At the HSE level, copper at an interstitial site in monoclinic hafnium oxide (q = +1) shows a nearest-neighbor Cu–O distance of 1.92 Å, a distance between Cu and its 2nd closest neighboring O atom of 1.97 Å, a Cu–O distance (3rd nearest O atom) of 2.00 Å, a d(Cu–O) for the 4th nearest O atom of 2.41 Å, a d(Cu–O) for the 5th nearest O atom of 2.47 Å and a d(Cu–O) for the 6th nearest O atom of 2.51 Å.
At the GGA-PBEsol level, copper at an interstitial site in cassiterite (tin dioxide) (charge state +2, 1 unpaired electron) shows a distance between Cu and its 2 nearest O neighbours of 1.86 Å, a stretching force constant between copper and each of its 2 nearest oxygen atoms of 13.0 eV/Å², a copper–oxygen separation for the 3rd to 6th closest neighbouring oxygen atoms of 2.22 Å, a radial force constant per pair for the 3rd to 6th shortest Cu–O distances of 0.9 eV/Å², a distance between Cu and its 2 nearest Sn neighbours of 2.64 Å and a stretching force constant between copper and each of its 2 nearest tin atoms of 5.3 eV/Å².